DFT results

HSE06 (relaxed in HSE06) predicts that O_i in amorphous InGaZnO4 generated with a cooling rate of 270 K/ps (at a site where it rests at charge 0 as a peroxide ion, with O bonded to Zn at 2.00 Å, In at 2.07 Å, Ga at 2.30 Å, and O bonded to Ga at 1.95 Å, In at 2.31 Å, In at 2.56 Å) (remark: a learned potential made the glass; not checked against measurements, and a related check on crystals missed; the RPA puts such levels lower in energy; one site in one model; includes a lasting rearrangement of the glass) has a trap depth Ec − Et (0/2-) of 1.06 eV.